Computed values

## gas-phase reaction Hf(N(CH3)2)4 + cyclo[CH2SiH2CH2SiH2] → Hf(CH2SiH2CH2SiH2N(CH3)2)(N(CH3)2)3, second reactant: a molecular model of a carbosilane ring of two Si; surface modeled: a low-k organosilicate
transition-state theory with Eckart tunneling on PBE0-D3(BJ)//ωB97X-D3(BJ) results
remark: not checked against measurements; another of the model's groups binds in the highest saddle, which may lie too low
log10 rate constant (cm3 molecule-1 s-1, 100 °C, high-P limit): -21.6
log10 rate constant (cm3 molecule-1 s-1, 200 °C, high-P limit): -20.6
log10 rate constant (cm3 molecule-1 s-1, 300 °C, high-P limit): -19.9
log10 rate constant (cm3 molecule-1 s-1, 400 °C, high-P limit): -19.4

## near-interface Si vacancy in HfO2/Si(001), 4.6 Å into the Si from interface 1, the upper (001) face of Si against HfO2, at a site bonded to 4 Si, Fermi level at the VBM of Si, against Si
HSE06 results
remark: one site in one model; the defect moves or rebonds away from this site; not checked against measurements
ΔE_f, charge state 0: 2.37 eV
ΔE_f, charge state -2: 4.56 eV

## substitutional Cl at the O site in a-InGaZnO with In:Ga:Zn = 4:2:3, host O site with Ga/Zn/Zn/In neighbours originally at 1.82/1.97/2.02/2.26 Å
HSE06 (relaxed in HSE06) results
remark: a learned potential made the glass; not checked against measurements; one site in one model; includes a lasting rearrangement of the glass
energy change on filling the oxygen vacancy from ½Cl2 (charge 0 before and +1 after, Fermi level at the conduction band edge, negative if favourable): -1.64 eV
energy change on filling the oxygen vacancy from ½Cl2 (charge +2 before and +1 after, Fermi level at the conduction band edge, negative if favourable): -1.31 eV

## the gas-phase dissociation Mo(O)H → MoO + H
ωB97M-V//ωB97X-D3(BJ) results
remark: not checked against measurements
dissociation energy at 0 K: 3.00 eV

## (La, Al) co-substituted perovskite SrTiO3 (1 La on Sr sites and 1 Al on Ti sites per 4 formula units), lowest arrangement found, (001) film clamped to the lattice of SrMoO3, space group P1, pseudocubic axes a ≤ b, single domain at 0 K and fixed strain
LDA results
remark: the same calculation in r2SCAN+rVV10 missed its lab check; for one orientation of the dopants; the cell is polar, so this may be a frozen ferroelectric's response; r2SCAN+rVV10 missed a lab check of how strain shifts anatase's soft mode; omits the quantum motion that keeps real SrTiO3 non-polar
out-of-plane polarization change ΔP_⊥ under a field of 1 MV/cm applied in the softer sense: 4.06 μC cm⁻²
out-of-plane W_st at 1 MV/cm (softer field polarity): 2.03 J/cm³

## polar orthorhombic (Pca21) ZrO2 with uncompensated vacancies on 3.12% of the O sites, (111) film at 0% biaxial strain, Zr32O62 cell
GGA-PBEsol results
remark: not checked against measurements
ε_r^S (static, mean): 26.2
κ along the surface normal of the film (static, fixed strain): 26.5
mean optical dielectric constant: 6.09
ε_aa(0) at fixed strain, a being the long axis: 23.1
clamped static relative permittivity along b: 28.4
ε_c at fixed strain (static, polar axis): 27.0

## Ge(110) surface with its remaining dangling bonds terminated by H, reaction H2S(g) → SH* + H* (dissociative adsorption) at two bonded surface atoms (bare Ge and bare Ge), slab model with a 1.36 nm² lateral cell
RPBE//r2SCAN+rVV10 results
remark: not checked against measurements
adsorption energy of the reactant before it reacts (negative values mean binding): -0.11 eV
ΔE_rxn from the separated reactants to the product: -1.03 eV

## GaAs (F-43m) with C on 3.7% of the As sites (8.1×10²⁰ cm⁻³), periodic array of neutral dopants, at the undoped r2SCAN lattice, no spin-orbit coupling
r²SCAN results
remark: not checked against measurements
energy of the L valley above the CBM (undoped): 0.410 eV
doping-induced change in the conduction valley offset E_L − E_c: 0.171 eV

## Ga-Zn-O in the amorphous phase (Ga:Zn at. ratio 5:1), O atom (bonded to 4 Ga; to 3 Ga without the defect; 2.88 Å from the defect) at an O vacancy holding one H (charge -1; as H on metal; the missing O was bonded to 3 Ga; nearest metals Ga at 1.3 Å, Ga at 2.0 Å, Ga at 2.4 Å, Ga at 3.0 Å and Ga at 3.5 Å)
r²SCAN results
remark: not checked against measurements; a learned potential made the glass; metals trap two of the electrons, and in HSE06 such forms are almost never as stable as charge +1; without the cell's charged background, about 0.2 eV higher per unit of positive charge; with the core hole its sign may differ
initial-state chemical shift of the O 1s binding energy from its mean in the defect-free film: -0.51 eV
O 1s binding energy shift in the initial-state approximation, relative to the same atom without the defect: -0.08 eV

## SiO2 (amorphous), one N2 molecule, one amorphous cell, at its Si7O7 ring bottleneck, nearest atom 2.23 Å from the center in the gas-free matrix, minimum penetrant–matrix distance N–O 2.54 Å
transition-state theory on r2SCAN+rVV10 results
remark: not checked against measurements; a learned potential made the glass; uncertain by an order of magnitude or more
log10 P at 25 °C for that cell (dilute-gas permeability P in mol/(m·s·Pa)): -29.5
log10 P at 200 °C for that cell (dilute-gas permeability P in mol/(m·s·Pa)): -24.2
log10 P at 400 °C for that cell (dilute-gas permeability P in mol/(m·s·Pa)): -21.5
log10 P at 900 °C for that cell (dilute-gas permeability P in mol/(m·s·Pa)): -18.6

## AlN(0001), with NH2 on three in four of the top Al atoms and NH3 on the rest, band of the rock of NH2 bonded to Al (mixed with the wag of NH2 bonded to Al; rock of NH3 bonded to Al; the highest in wavenumber of 3 such; 5 modes per cell), 1.0 nm² cell
rev-vdW-DF2 results
remark: not checked against measurements; the slab has an unscreened polarization field
infrared band strength per cell for out-of-plane polarisation: 24 km/mol

## surface reaction SiCl3I* → SiCl3* + I* on the Si-terminated PtSi(011) surface (axes b < a < c)
rev-vdW-DF2 results
remark: this method missed its lab check
activation barrier relative to the adsorbed reactant: 0.41 eV
apparent activation energy relative to the gas-phase reactant: -0.07 eV

## CaZn2 intermetallic (Imma, no. 74), r2SCAN-relaxed structure, a < b < c
r2SCAN + Boltzmann transport with a constant mean free path results
remark: not checked against measurements
orbital MR (B ⊥ I, Bλ = 100 T nm, three-axis average): 2.7 %
orbital MR (B ⊥ I, Bλ = 1000 T nm, three-axis average): 57 %
longitudinal orbital MR (three-axis average, field × mean free path = 100 T nm): 1.7 %
longitudinal orbital MR (three-axis average, field × mean free path = 1000 T nm): 25 %

## Al2Y intermetallic (Fd-3m, no. 227), randomly placed Al atoms on Y sites, 5.9 defects per 100 lattice sites, i.e. 18% of the Y sublattice
GGA-PBEsol results
root mean square deviation (RMSD) of atomic positions from the lattice sites: 0.10 angstrom
largest principal strain against the perfect crystal at equal volume (in any cell, uncertain by up to 2 points): 0.6 %

## gas-phase dissociation Ru(chd)(CO)2 → Ru(CO)2 + chd, chd: 1,3-cyclohexadiene
B2GP-PLYP-D3(BJ)//ωB97X-D3(BJ) results
remark: not checked against measurements
dissociation energy at 0 K: 2.92 eV

## tetragonal (P42/nmc) Hf0.5Zr0.5O2 with Er on 6.25% of the cation sites and compensating vacancies on 1.56% of the O sites, clamped to the polar phase's (111) plane at -2% biaxial strain, in its own lowest orientation, one quasi-random Hf15Zr15Er2O63 cell
LDA results
remark: not checked against measurements
mean optical dielectric constant: 5.33